- RbCuAl₂Te₄ [No. 40]: r2SCAN+rVV10 calculated density 4.63 g cm⁻³, decomposition energy (negative if stable) 37 meV per atom, atomization energy per atom 3.45 eV per atom
- Fe3RuS8 [P2/m]: r2SCAN+rVV10 calculated density 5.23 g cm⁻³, decomposition energy (negative if stable) 25 meV per atom
- Pr₂ZnNiO₆ [No. 14]: r2SCAN calculated density 7.32 g cm⁻³, decomposition energy (negative if stable) -36 meV per atom
- FeRu₃Si₄ [No. 146]: r2SCAN calculated density 7.81 g cm⁻³, decomposition energy (negative if stable) 32 meV per atom, atomization energy per atom 5.82 eV per atom